[r2SCAN+rVV10] yttrium-doped HfO2, antipolar orthorhombic phase (Pbca), 6.25% of cation sites doped, 1.56% of oxygen sites vacant as compensation, +2% biaxial strain relative to the polar phase's (001) plane, lowest-energy orientation for this phase, one Hf30Y2O63 SQS cell: effective coordination number of Y = 6.9, mean bond length of Y = 2.302 Å, effective coordination number of Hf = 6.6, mean bond length of Hf = 2.140 Å, effective coordination number of O = 3.4, mean bond length of O = 2.145 Å